First-principles data

* Si adatom on Rh-terminated Pnma Rh2Si(100), unreconstructed surface, lowest-energy termination: PBEsol + transition-state theory with r2SCAN vibrations (remark: the same calculation in r2SCAN missed its lab check on pure metals' adatoms) log10 of the surface-defect hopping diffusivity in cm²/s at 300 °C, parallel to [010] -11.7, log₁₀ δD (surface mass transport, cm³/s, 100 °C, along [010], stoichiometric) -42.1, log₁₀ δD (surface mass transport, cm³/s, 300 °C, along [010], stoichiometric) -30.5, log₁₀ δD (surface mass transport, cm³/s, 400 °C, along [010], stoichiometric) -27.2
* TaAl3 (space group I4/mmm, no. 139), Ta self-interstitial, Strukturbericht D0_22: PBEsol + transition-state theory with r2SCAN vibrations (remark: the same calculation in r2SCAN missed its lab check on diffusion in compounds; its lowest form is Ta on Al's site plus Al interstitial) log10 of the defect diffusivity in the basal plane in cm²/s at 300 °C -21.2
* CaAl4 (space group I4/mmm, no. 139), Ca_Al–V_Al defect complex: PBEsol + transition-state theory with r2SCAN vibrations (remark: the same calculation in r2SCAN missed its lab check on diffusion in compounds) log10 of the defect diffusivity in the basal plane in cm²/s at 300 °C -14.1
* HfSi2 (space group Cmcm), Hf-Si divacancy: r2SCAN + transition-state theory with r2SCAN vibrations (remark: this method missed its lab check on diffusion in compounds; a lower path may exist) log10 Dd ∥ c (defect diffusivity in cm²/s, T = 300 °C) -21.7
* the Si vacancy on Si-terminated CuAl2-type Ta2Si(211), ideal cut: PBEsol + transition-state theory with r2SCAN vibrations (remark: the same calculation in r2SCAN missed its lab check on pure metals' adatoms; its lowest form is Ta vacancy plus Ta on Si's site; another, rearranged cut of this plane is lower; this ideal face wouldn't be stable in equilibrium) log10 of the surface-defect hopping diffusivity in cm²/s at 300 °C, parallel to [-111] -23.2, log₁₀ δD (surface mass transport, cm³/s, 100 °C, along [-111], stoichiometric) -59.9, log₁₀ δD (surface mass transport, cm³/s, 300 °C, along [-111], stoichiometric) -42.1, log₁₀ δD (surface mass transport, cm³/s, 400 °C, along [-111], stoichiometric) -37.2
* VSi2 (space group P6_222, no. 180), Si monovacancy: RPBE + transition-state theory with r2SCAN vibrations (remark: the same calculation in r2SCAN missed its lab check on diffusion in compounds) log10 Dd ∥ c (defect diffusivity in cm²/s, T = 300 °C) -8.3
* the Si vacancy on Si-terminated MnP-type PdSi(100), ideal cut: PBEsol + transition-state theory with r2SCAN vibrations (remark: the same calculation in r2SCAN missed its lab check on pure metals' adatoms; another, rearranged cut of this plane is lower; this ideal face wouldn't be stable in equilibrium) log10 of the surface-defect hopping diffusivity in cm²/s at 300 °C, parallel to [010] -8.7, log₁₀ δD (surface mass transport, cm³/s, 100 °C, along [010], stoichiometric) -22.5, log₁₀ δD (surface mass transport, cm³/s, 300 °C, along [010], stoichiometric) -18.6, log₁₀ δD (surface mass transport, cm³/s, 400 °C, along [010], stoichiometric) -17.4
* Ru (space group P6_3/mmc, no. 194), lattice vacancy: RPBE + transition-state theory with r2SCAN vibrations (remark: the same calculation in r2SCAN missed its lab check on diffusion in compounds, but not in pure metals) log10 Dd ∥ c (defect diffusivity in cm²/s, T = 300 °C) -20.2